{"compound": "As vacancy near the Al2O3/GaAs(001) interface with As termination", "system": "6.5 Å into the GaAs from interface 1, the upper As-terminated (001) face of GaAs against Al2O3, at a site bonded to 4 Ga", "method": "DFT-HSE06", "remark": "one site in one model; this method missed its lab check", "isotropic Ga-69 hyperfine coupling of the atom with the most spin (charge state 0) [MHz]": 1858.1}
{"compound": "bare Si0.5Ge0.5(100), with buckled dimers (p(2×2))", "system": "N atom (bonded to 2 C and Hf; one of 2 alike) of intact adsorbed Hf(NMe2)4, coverage 0.82 per nm²", "method": "HSE06 ΔSCF on r2SCAN+rVV10 geometries", "remark": "its lab check passed, but had no case like this; one random arrangement of the alloy; a bond of the surface opens", "core-level N 1s binding energy (from the vacuum level of the adsorbate-free surface, calibrated to one measured line) [eV]": 402.94}
{"compound": "prereaction complex for gas-phase formation of Ta(CH3O)3F2 and HF from Ta(CH3O)2F3 and CH3OH by protonolysis", "system": "spin-zero state", "method": "PW6B95-D3(BJ)//ωB97X-D3(BJ)", "remark": "not checked against measurements", "enthalpy at 298 K relative to the separated reactants [kJ/mol]": -84.4}
{"compound": "SiH3SiHSiH3/CH2CHCH2-covered δ-Ni2Si(100) (b < a < c, Ni-terminated, 2.9 CH2CHCH2/nm²)", "system": "supercell area of 1.05 nm²", "method": "optB88-vdW//rev-vdW-DF2", "remark": "the same calculation in rev-vdW-DF2 missed its lab check on clean surfaces; the layer rearranges into a higher form than its reference, and a lower one may exist; an adsorbate has partly split; an adsorbed state may be short-lived; a bond is so stretched that an adsorbate may be little more than its pieces", "change in adsorption energy from the clean surface (positive if weaker) [eV]": 1.73}
{"compound": "Mo(acac)3* → Mo(CH3C(O)CC(CH3)O)(acac)2* + H* step on molybdenum (110) bearing 4.6 adsorbed CH3 per nm²", "system": "1.75 nm² cell, acac: acetylacetonate", "method": "rev-vdW-DF2", "remark": "this method missed its lab check on clean surfaces' barriers; any barrier to entering the layer is left out", "energy of the transition state relative to the gas-phase reactant [eV]": -2.81}
{"compound": "A-type lanthana", "system": "N substituting for O complexed with Si substituting for La, charge -1, spin 1/2, on the O site with 4 La at a mean 2.39 Å, about C1 symmetry, nucleus: La with 7 O at 2.40 to 2.91 Å, 3.81 Å from the atom with the most spin", "method": "r2SCAN on HSE06 geometries", "remark": "this charge is never the stable one; the cell is far too small for this state; the isotropic part lacks core polarization", "isotropic ¹³⁹La hyperfine coupling a [MHz]": 38.8, "axial ¹³⁹La hyperfine coupling b (A∥ = a + 2b) [MHz]": 9.99}
{"compound": "N in-diffusion at Al-terminated Al3Ta(110)", "system": "N coverage 4.3 nm⁻² (3 per cell), least strongly bound atom, lowest-energy subsurface site at depth ≤ 2.15 Å → lowest-energy site at depth 2.15–5 Å, others stay on the surface", "method": "RPBE on rescaled rev-vdW-DF2 geometries", "remark": "not checked against measurements", "overall barrier (without zero-point energy) [eV]": 1.53}
{"compound": "hexagonal gallium nitride", "system": "Mn substituting for Ga complexed with Sc substituting for Ga, charge 0, spin 2, about Cs symmetry, nucleus: Mn with 4 N at 1.92 to 2.04 Å, part of the defect and with the most spin", "method": "DFT-HSE06", "net spin on the atom (in its Voronoi cell) [electrons]": 3.794, "net s spin on the atom (in its PAW sphere) [electrons]": 0.025, "net p spin on the atom (in its PAW sphere) [electrons]": 0.054, "net d spin on the atom (in its PAW sphere) [electrons]": 3.628}
{"compound": "clean Re(0001) single-crystal surface", "system": "ordered monolayer of the phosphonic acid C8H19O3P (R-PO(OH)2 → RPO3H* + ½ H2, R = octyl), 4.36 molecules/nm², 2 per cell", "method": "rev-vdW-DF2", "remark": "this kind of calculation missed its lab check; such tilts were far too large", "mean tilt of the tails from the surface normal [degrees]": 41}
{"compound": "CH3O* on O-precovered Ru(0001), 9.8 O nm⁻²", "system": "supercell area of 1.02 nm²", "method": "RPBE//rev-vdW-DF2", "remark": "the same calculation in rev-vdW-DF2 missed its lab check on clean surfaces", "formation energy (against CH4(g), H2O(g) and H2(g)) [eV]": 1.54, "change in adsorption energy from the clean surface (positive if weaker) [eV]": 0.36}
{"compound": "unsupported (10-10) nanosheet of 6 cation layers taken from the wurtzite polymorph of GaN (P6_3mc)", "system": "2×1 cell, bare, 1 In_Ga per 33 Å² cell, dopants in the second cation layer", "method": "r2SCAN+rVV10", "remark": "not checked against measurements; the k-mesh can miss a band edge", "ionisation energy (face near the dopants) [eV]": 5.74, "ionisation energy (far face) [eV]": 5.91, "electron affinity (face near the dopants) [eV]": 3.92, "electron affinity (far face) [eV]": 4.10, "calculated band gap (counting any surface states) [eV]": 1.81}
{"compound": "non-crystalline In–Ga–Zn oxide with [In]:[Ga]:[Zn] = 2:3:1", "system": "O atom (bonded to 3 Ga; to 3 Ga and 1 Zn without the defect; 3.69 Å from the defect) at interstitial H (charge -1; as H on metal; nearest metals Ga at 1.9 Å, In at 1.9 Å, Ga at 3.0 Å, Ga at 3.2 Å and Ga at 3.3 Å)", "method": "DFT-r2SCAN", "remark": "such values missed their lab check; a learned potential made the glass; usually not the lowest form at this charge", "quadrupole coupling C_Q of ¹⁷O [MHz]": 4.51, "field-gradient asymmetry η": 0.49}